Simulation summary

CaCu4In2Sn (R-3m) by DFT-PBEsol → volume 19 Å³/atom
CsCdCoH6 (P312), at 12 GPa by hybrid DFT (HSE06) → volume 11 Å³/atom
CSe2 (P42/mnm) by rVV10 → volume 29 Å³/atom
Ga4Al3P2As5 (R3m) by PET-OMAD-S (machine-learned potential) → volume 22 Å³/atom